Computed values

rev-vdW-DF2 predicts that Mo(cyclo[CCHCHCHCH]) adsorbed on Mo(110) has a minimum Mo(ads)-Mo(surf) bond distance of 2.44 Å, a shortest C-Mo distance (adsorbate C, surface Mo) of 2.16 Å, a d(Mo–C) in the adsorbate of 2.13 Å and a max. C-C bond length (adsorbate) of 1.48 Å.